r²SCAN+rVV10 run on one chromium atom on an unsupported, defect-free monolayer of 1H-WS2, where the atom settles on the sheet finished: Q_B(Cr) = 0.60 e, Hirshfeld moment on Cr = 4.84 Bohr magnetons, total spin magnetic moment = 6 Bohr magnetons, distance of closest approach between Cr and S atoms = 2.48 Å, distance of closest approach between Cr and W atoms = 3.21 Å
r²SCAN+rVV10 run on one Cr atom on free-standing monolayer 1H-MoS2 with a 21.8° tilt boundary of pentagons and heptagons, with Mo-Mo bonds, where it lands finished: Q_B(Cr) = 0.94 e, Hirshfeld moment on Cr = 3.42 Bohr magnetons, total spin magnetic moment = 4 Bohr magnetons, distance of closest approach between Cr and S atoms = 2.27 Å, distance of closest approach between Cr and Mo atoms = 2.66 Å
DFT (r2SCAN) run on Al3Sc [Pm-3m], substitutional Cr on the Al sublattice at an anti-phase boundary on (111), rigid-body shift (1/2)[1-10] finished: Q_Bader(Cr), site nearest the fault plane = -0.20 e, nearest-neighbour distance of Cr at the site closest to the fault plane = 2.788 Å, Bader charge of Cr far from the fault = -0.16 e, distance between Cr and its closest neighboring atom, far from the fault = 2.842 Å, relaxation volume far from the fault = 2.1 Å³
r²SCAN+rVV10 run on lone Cr atom on a substrate-free pristine 1T-TiS2 single layer, where the atom settles on the sheet finished: Q_B(Cr) = 1.07 e, distance of closest approach between Cr and S atoms = 2.27 Å, distance of closest approach between Cr and Ti atoms = 3.11 Å
r²SCAN+rVV10 run on one Cr atom on free-standing monolayer h-BN with a six-atom hole (one ring) whose 6 rim atoms each carry one H, where the atom settles on the sheet finished: Q_B(Cr) = 0.18 e, Hirshfeld moment on Cr = 5.54 Bohr magnetons, total spin magnetic moment = 6 Bohr magnetons, distance of closest approach between Cr and B atoms = 2.58 Å
r²SCAN+rVV10 run on Cr adatom on a free-standing 1H-MoTe2 monolayer containing a single top-layer Te vacancy, adsorption site on approach from below finished: Q_B(Cr) = 0.70 e, Hirshfeld moment on Cr = 4.49 Bohr magnetons, total spin magnetic moment = 6 Bohr magnetons, distance of closest approach between Cr and Te atoms = 2.67 Å
r²SCAN+rVV10 run on one Cr atom on free-standing monolayer 1H-MoSe2 with one Mo vacancy, where it lands finished: Q_B(Cr) = 1.08 e, Hirshfeld moment on Cr = 1.65 Bohr magnetons, total spin magnetic moment = 0 Bohr magnetons, distance of closest approach between Cr and Se atoms = 2.46 Å
DFT (r2SCAN) run on NiAl [Pm-3m], substitutional Cr on the Ni sublattice at an anti-phase boundary on (112), rigid-body shift (1/2)[11-1] finished: Q_Bader(Cr), site nearest the fault plane = -0.01 e, nearest-neighbour distance of Cr at the site closest to the fault plane = 2.53 Å, Bader charge of Cr far from the fault = -0.33 e, distance between Cr and its closest neighboring atom, far from the fault = 2.554 Å, relaxation volume far from the fault = 5.4 Å³
DFT (r2SCAN) run on Ir [Fm-3m], Cr on Ir's site at the top of the slip by 1/6[11-2] on (111) finished: Q_Bader(Cr), site nearest the fault plane = 1.12 e, nearest-neighbour distance of Cr at the site closest to the fault plane = 2.662 Å, Bader charge of Cr far from the fault = 1.13 e, distance between Cr and its closest neighboring atom, far from the fault = 2.694 Å, relaxation volume far from the fault = -1.5 Å³
rev-vdW-DF2 run on one Cr atom on suspended single-layer 1H-TaS2 containing one Ta vacancy, where the atom settles on the sheet finished: Q_B(Cr) = 1.15 e, Hirshfeld moment on Cr = 1.74 Bohr magnetons, total spin magnetic moment = 0.64 Bohr magnetons, distance of closest approach between Cr and S atoms = 2.39 Å
DFT (r2SCAN) run on Si [Fd-3m], interstitial Cr at the coherent twin boundary on (111), charge +1 finished: Q_Bader(Cr), lowest-energy fault site = 0.76 e, nearest-neighbour distance of Cr at the lowest-energy site in the fault = 2.471 Å, Bader charge of Cr far from the fault = 0.76 e, distance between Cr and its closest neighboring atom, far from the fault = 2.471 Å
r²SCAN+rVV10 run on one chromium atom on an unsupported 1H-WSe2 monolayer with a pair of selenium vacancies stacked directly above one another in the two faces, where the atom settles on the sheet finished: Q_B(Cr) = 0.69 e, Hirshfeld moment on Cr = 4.14 Bohr magnetons, total spin magnetic moment = 4 Bohr magnetons, distance of closest approach between Cr and W atoms = 2.71 Å